DFT results

Cd3MnAs2I2 in No. 156, AFM, alternating (10-10) planes by DFT (PBEsol) → ρ 5.188 g cm⁻³, mean nearest-neighbour distance 2.602 Å
Sr2ZrSnO6 in No. 87 by DFT (PBEsol) → ρ 5.934 g cm⁻³, mean nearest-neighbour distance 2.167 Å, cell parameter a 5.713 Å, cell parameter along the c axis 8.251 Å, minimum pair distance r_min around Sn sites 2.057 Å